First-principles data

Q: What does PET-MAD-S 1.6 (machine-learned potential) give for SnPb7S2Se4Te2 (I4/mmm)?
A: The average volume per atom is 30.2 Å³ per atom.

Q: What does EAM (force field) give for ZrTaCo4 (F-43m)?
A: The average volume per atom is 13.5 Å³ per atom.

Q: What does r2SCAN+D3(BJ) give for BaSrCaRuO6 (F-43m) (remark: not the ground state)?
A: The average volume per atom is 14.0 Å³ per atom.

Q: What does r²SCAN give for Sc5AsSe5 (C2/m)?
A: The average volume per atom is 21.9 Å³ per atom.